Simulation summary

When BaMgZn2Al (I-4m2) is calculated with r²SCAN, the worst-axis ρ0λ is 18.6 ×10⁻¹⁶ Ω m² and the degree of spin polarization of the current is 17 %. We ran r²SCAN on Mg2Ni3Al (#166) and found that its mean Bader atomic volume of magnesium is 5.8 Å^3, its mean Bader atomic volume of nickel is 20.3 Å^3 and its mean Bader atomic volume of aluminum is 8.9 Å^3. We ran r²SCAN on TaWCr4 (#216) and found that its magnetization M is 0.09 μB/atom. We ran r²SCAN on SrFePtO6 (#149) and found that its magnetization M is 0.00 μB/atom. We ran r2SCAN+rVV10 on Tl3Cu3Ta2S8 (#5) and found that its first-neighbor distance r(Ta–S) is 2.27 angstrom, its first-neighbor distance r(Cu–S) is 2.31 angstrom and its first-neighbor distance r(Tl–S) is 3.07 angstrom. When Ag5Zn8 (#217) is calculated with r²SCAN, the intraband plasma frequency is 5.71 eV, the root mean square (RMS) electron velocity on the Fermi surface is 11.5 ×10⁵ m/s and the λ × ρ0 is 18.5 ×10⁻¹⁶ Ω m². We ran r²SCAN on Ba3Ag2Au3 (Cmcm) and found that its first-neighbor distance r(Ag–Au) is 2.81 angstrom and its first-neighbor distance r(Ba–Au) is 3.39 angstrom. When Hf2TiTe4 (#12) is calculated with r2SCAN+rVV10, the N_5d(EF) of Hf in states/(eV·Hf atom) is 0.91, the N_3d(EF) of Ti in states/(eV·Ti atom) is 1.33, the N_5s(EF) of Te in states/(eV·Te atom) is 0.004 and the N_5p(EF) of Te in states/(eV·Te atom) is 0.11. We ran r²SCAN on La2Ta3Ge4 (#14) and found that its density of states at the Fermi level with spin-orbit coupling is 0.52 per eV per atom. When Sc6SnSe3 (P21/m) is calculated with r²SCAN, the density of states at the Fermi level with spin-orbit coupling is 0.70 per eV per atom. We ran r²SCAN on Ca3Al5 (#194) and found that its E_f is -0.32 eV/atom. We ran r²SCAN on SrPdAl3 (#107) and found that its ε′(633 nm) is -13 and its optical dielectric constant (imaginary part, 633 nm) is 16. When Ti2Rh3Zn (#164) is calculated with r²SCAN, the reflectance (λ = 450 nm) is 52 %, the reflectance (λ = 550 nm) is 49 %, the reflectance (λ = 633 nm) is 47 % and the reflectance (λ = 650 nm) is 48 %. When Nb2CoRu5B2 (#127) is calculated with r²SCAN, the Nb-site Vzz is 4.04 ×10²¹ V/m², the EFG asymmetry (Nb) is 0.50, the magnitude of the Nb quadrupole coupling constant is 31.3 MHz, the highest nuclear quadrupole resonance frequency of niobium is 5.10 MHz, the Co-site Vzz is 1.85 ×10²¹ V/m² and the EFG asymmetry (Co) is 0.00. When LiCrSnCl6 (#163) is calculated with r2SCAN+U shifted to the HSE06 gap, the calculated onset–gap separation (E_onset − E_gap) is 0.13 eV, the direct absorption onset at α = 10 μm⁻¹ is 2.78 eV, the direct optical absorption coefficient α at λ = 589 nm is 0.00 per μm and the η_max of an ideal 0.5 μm thick solar cell (direct transitions only) is 12.0 %. We ran r2SCAN+rVV10 on C28H24CoN18 (#2) and found that its ⟨q_Bader⟩(Co) is 1.41 e, its ⟨q_Bader⟩(C) is 0.59 e, its ⟨q_Bader⟩(N) is -1.13 e and its ⟨q_Bader⟩(H) is 0.10 e.